Formula  Symmetry  Functional  C_abs/V of a small sphere in water (400–700 nm) [μm²/μm³]  C_abs/V of a small sphere in water (700–1350 nm) [μm²/μm³]
Co6AlSi  P4/mmm  DFT (r2SCAN)  18  6.1
Nb5Cu  Cmmm  DFT (r2SCAN)  12  3.1
Sc4ZnGaO  Cmcm  DFT (r2SCAN)  19  5.2
Mg5RhAg4  P4/mmm  DFT (r2SCAN)  19  2.8
La2Pd4SnSi3  P-4m2  DFT (r2SCAN)  25  7.2
Ta2V3Mn  R-3m  DFT (r2SCAN)  8.7  2.5
SrYBi  I4/mmm  r2SCAN+rVV10  9.9  7.3
La3RhZn  C2/m  DFT (r2SCAN)  18  4.5